Calculated properties

r2SCAN gives monoclinic KHoP4O12 in C2/c a vibrational contribution to the free energy at 50 K of 95 meV/atom, a vibrational contribution to the free energy at 100 K of 93 meV/atom, a vibrational contribution to the free energy at 200 K of 84 meV/atom, a vibrational contribution to the free energy at 298 K of 69 meV/atom, a vibrational contribution to the free energy at 600 K of -7 meV/atom and a vibrational contribution to the free energy at 1000 K of -158 meV/atom. r2SCAN gives columbite CaNb2O6 a vibrational contribution to the free energy at 50 K of 69 meV/atom, a vibrational contribution to the free energy at 100 K of 68 meV/atom, a vibrational contribution to the free energy at 200 K of 59 meV/atom, a vibrational contribution to the free energy at 298 K of 43 meV/atom, a vibrational contribution to the free energy at 600 K of -41 meV/atom and a vibrational contribution to the free energy at 1000 K of -207 meV/atom. r2SCAN gives cubic MoSI in F-43m a vibrational contribution to the free energy at 50 K of 40 meV/atom, a vibrational contribution to the free energy at 100 K of 36 meV/atom, a vibrational contribution to the free energy at 200 K of 20 meV/atom, a vibrational contribution to the free energy at 298 K of -7 meV/atom, a vibrational contribution to the free energy at 600 K of -129 meV/atom and a vibrational contribution to the free energy at 1000 K of -349 meV/atom. r2SCAN predicts that cubic Tb2O3 has a vibrational contribution to the free energy at 50 K of 56 meV/atom, a vibrational contribution to the free energy at 100 K of 54 meV/atom, a vibrational contribution to the free energy at 200 K of 43 meV/atom, a vibrational contribution to the free energy at 298 K of 24 meV/atom, a vibrational contribution to the free energy at 600 K of -73 meV/atom and a vibrational contribution to the free energy at 1000 K of -258 meV/atom. r2SCAN predicts that beta-TiCu3 has a vibrational contribution to the free energy at 50 K of 33 meV/atom, a vibrational contribution to the free energy at 100 K of 30 meV/atom, a vibrational contribution to the free energy at 200 K of 14 meV/atom, a vibrational contribution to the free energy at 298 K of -13 meV/atom, a vibrational contribution to the free energy at 600 K of -139 meV/atom and a vibrational contribution to the free energy at 1000 K of -365 meV/atom. r2SCAN predicts that triclinic CuZnP2O7 in P-1 has a vibrational contribution to the free energy at 50 K of 90 meV/atom, a vibrational contribution to the free energy at 100 K of 89 meV/atom, a vibrational contribution to the free energy at 200 K of 81 meV/atom, a vibrational contribution to the free energy at 298 K of 67 meV/atom, a vibrational contribution to the free energy at 600 K of -8 meV/atom and a vibrational contribution to the free energy at 1000 K of -158 meV/atom. r²SCAN+rVV10 predicts that triclinic SnBSe3 in P1 has a vibrational contribution to the free energy at 50 K of 40 meV/atom, a vibrational contribution to the free energy at 100 K of 35 meV/atom, a vibrational contribution to the free energy at 200 K of 15 meV/atom, a vibrational contribution to the free energy at 298 K of -15 meV/atom, a vibrational contribution to the free energy at 600 K of -148 meV/atom and a vibrational contribution to the free energy at 1000 K of -383 meV/atom. r2SCAN gives tetragonal Nb3Ga2 in P4/mbm a vibrational contribution to the free energy at 50 K of 36 meV/atom, a vibrational contribution to the free energy at 100 K of 34 meV/atom, a vibrational contribution to the free energy at 200 K of 19 meV/atom, a vibrational contribution to the free energy at 298 K of -7 meV/atom, a vibrational contribution to the free energy at 600 K of -126 meV/atom and a vibrational contribution to the free energy at 1000 K of -344 meV/atom. r²SCAN+rVV10 predicts that orthorhombic Ba2ZnSb2 in Ibam has a vibrational contribution to the free energy at 50 K of 16 meV/atom, a vibrational contribution to the free energy at 100 K of 9 meV/atom, a vibrational contribution to the free energy at 200 K of -22 meV/atom, a vibrational contribution to the free energy at 298 K of -65 meV/atom, a vibrational contribution to the free energy at 600 K of -240 meV/atom and a vibrational contribution to the free energy at 1000 K of -532 meV/atom. r²SCAN+rVV10 predicts that tetragonal ZnInGaTe4 in I-4 has a vibrational contribution to the free energy at 50 K of 21 meV/atom, a vibrational contribution to the free energy at 100 K of 14 meV/atom, a vibrational contribution to the free energy at 200 K of -14 meV/atom, a vibrational contribution to the free energy at 298 K of -53 meV/atom, a vibrational contribution to the free energy at 600 K of -217 meV/atom and a vibrational contribution to the free energy at 1000 K of -495 meV/atom. r2SCAN gives orthorhombic EuF3 in Pnma a vibrational contribution to the free energy at 50 K of 46 meV/atom, a vibrational contribution to the free energy at 100 K of 44 meV/atom, a vibrational contribution to the free energy at 200 K of 31 meV/atom, a vibrational contribution to the free energy at 298 K of 10 meV/atom, a vibrational contribution to the free energy at 600 K of -97 meV/atom and a vibrational contribution to the free energy at 1000 K of -296 meV/atom. r2SCAN predicts that Heusler Pd2HfAl in Fm-3m has a vibrational contribution to the free energy at 50 K of 24 meV/atom, a vibrational contribution to the free energy at 100 K of 17 meV/atom, a vibrational contribution to the free energy at 200 K of -8 meV/atom, a vibrational contribution to the free energy at 298 K of -45 meV/atom, a vibrational contribution to the free energy at 600 K of -202 meV/atom and a vibrational contribution to the free energy at 1000 K of -470 meV/atom. r²SCAN+rVV10 predicts that rhombohedral MgHgSe2 in R3m has a vibrational contribution to the free energy at 50 K of 25 meV/atom, a vibrational contribution to the free energy at 100 K of 18 meV/atom, a vibrational contribution to the free energy at 200 K of -9 meV/atom, a vibrational contribution to the free energy at 298 K of -47 meV/atom, a vibrational contribution to the free energy at 600 K of -207 meV/atom and a vibrational contribution to the free energy at 1000 K of -479 meV/atom. r2SCAN gives Fe2Co in Cmmm a vibrational contribution to the free energy at 50 K of 43 meV/atom, a vibrational contribution to the free energy at 100 K of 42 meV/atom, a vibrational contribution to the free energy at 200 K of 31 meV/atom, a vibrational contribution to the free energy at 298 K of 10 meV/atom, a vibrational contribution to the free energy at 600 K of -94 meV/atom and a vibrational contribution to the free energy at 1000 K of -291 meV/atom. r²SCAN+U predicts that CrHfTaO6 in P42nm has a vibrational contribution to the free energy at 50 K of 70 meV/atom, a vibrational contribution to the free energy at 100 K of 69 meV/atom, a vibrational contribution to the free energy at 200 K of 61 meV/atom, a vibrational contribution to the free energy at 298 K of 46 meV/atom, a vibrational contribution to the free energy at 600 K of -36 meV/atom and a vibrational contribution to the free energy at 1000 K of -198 meV/atom. r²SCAN+rVV10 predicts that monoclinic C12H8MnN2O4 in C2/c has a vibrational contribution to the free energy at 50 K of 189 meV/atom, a vibrational contribution to the free energy at 100 K of 188 meV/atom, a vibrational contribution to the free energy at 200 K of 182 meV/atom, a vibrational contribution to the free energy at 298 K of 173 meV/atom, a vibrational contribution to the free energy at 600 K of 123 meV/atom and a vibrational contribution to the free energy at 1000 K of 18 meV/atom. r2SCAN predicts that rhombohedral Sc3Hf5N8 in R-3m has a vibrational contribution to the free energy at 50 K of 64 meV/atom, a vibrational contribution to the free energy at 100 K of 63 meV/atom, a vibrational contribution to the free energy at 200 K of 54 meV/atom, a vibrational contribution to the free energy at 298 K of 38 meV/atom, a vibrational contribution to the free energy at 600 K of -48 meV/atom and a vibrational contribution to the free energy at 1000 K of -217 meV/atom. r2SCAN predicts that cubic Y2Rh6BC in Fm-3m has a vibrational contribution to the free energy at 50 K of 41 meV/atom, a vibrational contribution to the free energy at 100 K of 38 meV/atom, a vibrational contribution to the free energy at 200 K of 22 meV/atom, a vibrational contribution to the free energy at 298 K of -4 meV/atom, a vibrational contribution to the free energy at 600 K of -125 meV/atom and a vibrational contribution to the free energy at 1000 K of -343 meV/atom. r2SCAN predicts that orthorhombic Li2Si2O5 in Pbcn has a vibrational contribution to the free energy at 50 K of 95 meV/atom, a vibrational contribution to the free energy at 100 K of 95 meV/atom, a vibrational contribution to the free energy at 200 K of 89 meV/atom, a vibrational contribution to the free energy at 298 K of 78 meV/atom, a vibrational contribution to the free energy at 600 K of 15 meV/atom and a vibrational contribution to the free energy at 1000 K of -121 meV/atom. r2SCAN gives orthorhombic SmPS in Pnma a vibrational contribution to the free energy at 50 K of 39 meV/atom, a vibrational contribution to the free energy at 100 K of 36 meV/atom, a vibrational contribution to the free energy at 200 K of 21 meV/atom, a vibrational contribution to the free energy at 298 K of -4 meV/atom, a vibrational contribution to the free energy at 600 K of -123 meV/atom and a vibrational contribution to the free energy at 1000 K of -339 meV/atom. r2SCAN predicts that β1-Ni3Si has a vibrational contribution to the free energy at 50 K of 43 meV/atom, a vibrational contribution to the free energy at 100 K of 42 meV/atom, a vibrational contribution to the free energy at 200 K of 30 meV/atom, a vibrational contribution to the free energy at 298 K of 9 meV/atom, a vibrational contribution to the free energy at 600 K of -98 meV/atom and a vibrational contribution to the free energy at 1000 K of -297 meV/atom. r²SCAN+rVV10 gives hexagonal SbPoCl in P6_3mc a vibrational contribution to the free energy at 50 K of 16 meV/atom, a vibrational contribution to the free energy at 100 K of 7 meV/atom, a vibrational contribution to the free energy at 200 K of -25 meV/atom, a vibrational contribution to the free energy at 298 K of -69 meV/atom, a vibrational contribution to the free energy at 600 K of -249 meV/atom and a vibrational contribution to the free energy at 1000 K of -548 meV/atom. r2SCAN gives cubic ZnSi64 in P-43m a vibrational contribution to the free energy at 50 K of 61 meV/atom, a vibrational contribution to the free energy at 100 K of 60 meV/atom, a vibrational contribution to the free energy at 200 K of 51 meV/atom, a vibrational contribution to the free energy at 298 K of 35 meV/atom, a vibrational contribution to the free energy at 600 K of -51 meV/atom and a vibrational contribution to the free energy at 1000 K of -222 meV/atom. r2SCAN predicts that rhombohedral ZrTiN2 in R-3m has a vibrational contribution to the free energy at 50 K of 66 meV/atom, a vibrational contribution to the free energy at 100 K of 65 meV/atom, a vibrational contribution to the free energy at 200 K of 58 meV/atom, a vibrational contribution to the free energy at 298 K of 43 meV/atom, a vibrational contribution to the free energy at 600 K of -38 meV/atom and a vibrational contribution to the free energy at 1000 K of -201 meV/atom. r²SCAN+U predicts that rhombohedral RbRa2Ni2F9 in R3m has a vibrational contribution to the free energy at 50 K of 39 meV/atom, a vibrational contribution to the free energy at 100 K of 36 meV/atom, a vibrational contribution to the free energy at 200 K of 19 meV/atom, a vibrational contribution to the free energy at 298 K of -7 meV/atom, a vibrational contribution to the free energy at 600 K of -129 meV/atom and a vibrational contribution to the free energy at 1000 K of -349 meV/atom. r²SCAN+rVV10 gives monoclinic C2H5LiS in P2_1/c a vibrational contribution to the free energy at 50 K of 200 meV/atom, a vibrational contribution to the free energy at 100 K of 199 meV/atom, a vibrational contribution to the free energy at 200 K of 192 meV/atom, a vibrational contribution to the free energy at 298 K of 181 meV/atom, a vibrational contribution to the free energy at 600 K of 125 meV/atom and a vibrational contribution to the free energy at 1000 K of 12 meV/atom. r²SCAN+rVV10 gives K2ZnTe2 in Ibam a vibrational contribution to the free energy at 50 K of 18 meV/atom, a vibrational contribution to the free energy at 100 K of 10 meV/atom, a vibrational contribution to the free energy at 200 K of -19 meV/atom, a vibrational contribution to the free energy at 298 K of -61 meV/atom, a vibrational contribution to the free energy at 600 K of -232 meV/atom and a vibrational contribution to the free energy at 1000 K of -519 meV/atom. r2SCAN gives cryolite-type Na3GaF6 a vibrational contribution to the free energy at 50 K of 48 meV/atom, a vibrational contribution to the free energy at 100 K of 45 meV/atom, a vibrational contribution to the free energy at 200 K of 33 meV/atom, a vibrational contribution to the free energy at 298 K of 11 meV/atom, a vibrational contribution to the free energy at 600 K of -96 meV/atom and a vibrational contribution to the free energy at 1000 K of -295 meV/atom. r²SCAN+rVV10 predicts that orthorhombic K2CoSe2 in Ibam has a vibrational contribution to the free energy at 50 K of 23 meV/atom, a vibrational contribution to the free energy at 100 K of 17 meV/atom, a vibrational contribution to the free energy at 200 K of -8 meV/atom, a vibrational contribution to the free energy at 298 K of -45 meV/atom, a vibrational contribution to the free energy at 600 K of -201 meV/atom and a vibrational contribution to the free energy at 1000 K of -467 meV/atom. r2SCAN predicts that cubic ZnCo2Te4 in Fd-3m has a vibrational contribution to the free energy at 50 K of 29 meV/atom, a vibrational contribution to the free energy at 100 K of 25 meV/atom, a vibrational contribution to the free energy at 200 K of 4 meV/atom, a vibrational contribution to the free energy at 298 K of -27 meV/atom, a vibrational contribution to the free energy at 600 K of -166 meV/atom and a vibrational contribution to the free energy at 1000 K of -409 meV/atom. r2SCAN predicts that SrCuSbOSe2 in P21/m has a vibrational contribution to the free energy at 50 K of 29 meV/atom, a vibrational contribution to the free energy at 100 K of 24 meV/atom, a vibrational contribution to the free energy at 200 K of 1 meV/atom, a vibrational contribution to the free energy at 298 K of -33 meV/atom, a vibrational contribution to the free energy at 600 K of -180 meV/atom and a vibrational contribution to the free energy at 1000 K of -433 meV/atom. r²SCAN+rVV10 predicts that Td-WTe2 has a vibrational contribution to the free energy at 50 K of 25 meV/atom, a vibrational contribution to the free energy at 100 K of 20 meV/atom, a vibrational contribution to the free energy at 200 K of -3 meV/atom, a vibrational contribution to the free energy at 298 K of -37 meV/atom, a vibrational contribution to the free energy at 600 K of -185 meV/atom and a vibrational contribution to the free energy at 1000 K of -441 meV/atom.